Computed values

## Cu$_2$BeGeTe$_4$ [I-4, tetragonal]
DFT (r2SCAN) results
shear modulus: 31 GPa
Young's modulus of elasticity: 79 GPa

## lithium cyanide [Pnma, orthorhombic]
r²SCAN+rVV10 results
shear modulus: 5 GPa
Young's modulus of elasticity: 12 GPa

## MnNi$_3$Ga [Amm2, orthorhombic]
DFT (r2SCAN) results
shear modulus: 81 GPa
Young's modulus of elasticity: 211 GPa

## copper vanadium selenide [I-42m, tetragonal]
DFT (r2SCAN) results
shear modulus: 19 GPa
Young's modulus of elasticity: 52 GPa